Simulation summary

Crystal  Space group  Case  Theory  Remark  Net spin moment of the cell [μB]  Largest spin moment on one atom [μB]
Al5Ga2P4As3  P1, #1  neutral V_Al defect (site 5 of 5), supercell of 28 atoms  GGA-PBEsol  doubtful: the moment doesn't fit the electron count, so bands are partly filled on this k-mesh  0.667  0.120
Mg4CdZn3O8  Pm  neutral Zn vacancy (site 3 of 3), 32-atom cell  r²SCAN  -  2  0.509